First-principles data

reaction Ru(acac)2(CO)* → Ru(acac)(CO)* + acac* on Ru(10-11), acac: acetylacetonate
functional: optB88-vdW//rev-vdW-DF2
remark: the same calculation in rev-vdW-DF2 missed its lab check; the barrier may be too low, as DFT didn't follow the whole path
reaction barrier measured from the adsorbed reactant: 0.51 eV

initially clean Pt(111) after adsorption of 7.5 I atoms per nm², 0.80 nm² slab cell
functional: r2SCAN+rVV10
remark: a rebuilt layer, which a real surface needn't reach; r2SCAN+rVV10's magnetism here may be an artefact
broken backbonds per supercell: 9

electron-impact fragmentation of SnF(OH)3 gas into the cation Sn(OH)3⁺ and the atomic anion F⁻
functional: PBE0-D3(BJ)//ωB97X-D3(BJ)
remark: not checked against measurements
thermochemical threshold at 0 K: 9.49 eV

gas-phase reaction Al(CH3CH(CH3)O)(N(CH3)2)2 → Al(N(CH3)2)2 + CH3CH(CH3)O
functional: ωB97M(2)//PBE0-D3(BJ)
remark: not checked against measurements
molar enthalpy of reaction at 298 K: 486.9 kJ mol⁻¹